Computed values

A sheet of V2Se3Te (-1.2% biaxial strain in its plane) was studied in r²SCAN (remark: doubtful), where its EA equals 4.77 eV. An ultrathin sheet of In$_3$GaSe$_4$ was studied in MS2 (remark: doubtful), where its EA equals 4.41 eV. Within HSE06, a sheet of PbTiBr6 (+3.2% uniaxial strain along a shortest lattice vector) is found to have an EA of 4.81 eV. Within PBE+D3(BJ), a sheet of BAs is found to have an EA of 4.15 eV. Within PBEsol, a sheet of Mo2SeTe3 (remark: doubtful) is found to have an EA of 3.99 eV. Within PBEsol+SOC, an ultrathin sheet of SnGeSe$_2$ (+4% biaxial strain in its plane) (remark: doubtful) is found to have an EA of 3.88 eV. Within PBE0@PBE, a sheet of PbZnTe2 is found to have an EA of 3.79 eV. Within HSE06, an ultrathin sheet of In$_2$SeS (remark: doubtful) is found to have an EA of 4.13 eV. A sheet of ZrSSe was studied in optB88-vdW, where its EA equals 5.36 eV. A sheet of SnO (+1.5% uniaxial strain along a shortest lattice vector) was studied in r²SCAN, where its EA equals 2.36 eV. An ultrathin sheet of Bi$_2$SeTe$_2$ was studied in LDA (remark: doubtful), where its EA equals 4.92 eV. An ultrathin sheet of PbTaVS$_6$ was studied in HSE06, where its EA equals 5.37 eV. A sheet of WMoO6 (+1.2% uniaxial strain along a shortest lattice vector) was studied in PBE (remark: doubtful), where its EA equals 6.95 eV. Within PBE, an ultrathin sheet of HfSeTe (+3% biaxial strain in its plane) is found to have an EA of 4.63 eV. A sheet of W2MoS6 (+2.4% uniaxial strain along a shortest lattice vector) was studied in PBEsol, where its EA equals 4.13 eV. Within LAK, an ultrathin sheet of WMoSe$_4$ is found to have an EA of 3.63 eV. An ultrathin sheet of BiSbTe$_3$ was studied in WC (remark: doubtful), where its EA equals 3.87 eV. Within PBE, an ultrathin sheet of CdZnCl$_4$ (+2% biaxial strain in its plane) is found to have an EA of 4.02 eV. A sheet of InSbSe3 was studied in MS2 (remark: doubtful), where its EA equals 4.48 eV. A sheet of InAl2GaSe6 (+2.4% biaxial strain in its plane) was studied in PBE+D3(BJ) (remark: doubtful), where its EA equals 5.33 eV. An ultrathin sheet of SnLaSbTe$_4$ was studied in PBEsol (remark: doubtful), where its EA equals 5.31 eV. Within rSCAN, an ultrathin sheet of PtSSe (remark: doubtful) is found to have an EA of 4.98 eV. An ultrathin sheet of Sb$_2$SeTe$_2$ (-0.5% biaxial strain in its plane) was studied in PBE, where its EA equals 4.31 eV. Within PBE+D3(BJ), an ultrathin sheet of BiSb$_3$Se$_2$Te$_4$ (+1% biaxial strain in its plane) is found to have an EA of 4.52 eV.